First-principles data

Calculations on FePt6Cu (space group P4/mmm) with r2SCAN meta-GGA yield a DOS at EF with SOC of 0.83 per eV per atom and a SOC-corrected cohesive energy of 5.13 eV atom⁻¹. With r2SCAN+rVV10 shifted to the HSE06 gap, we obtain for Ag3NbTe4 (space group P-43m) a zero-frequency electronic refractive index of 2.86, an ion-clamped dielectric constant of 8.15, an index of refraction n for 589 nm light of 3.55, a photon energy at which the direct absorption coefficient reaches 1 μm⁻¹ of 2.24 eV, a calculated absorption onset relative to the band gap of 0.60 eV and a photon energy at which the direct absorption coefficient reaches 10 μm⁻¹ of 2.38 eV. With r2SCAN meta-GGA, we obtain for Ce3FeInS7 (space group P63) a hole effective mass along c of 45 m0. Calculations on Y4GaPTe2 (space group P2/m) with r2SCAN+rVV10 yield an Im ε_inter at ħω = 3 eV of 8.4 and an Im ε_inter at ħω = 5 eV of 9.4.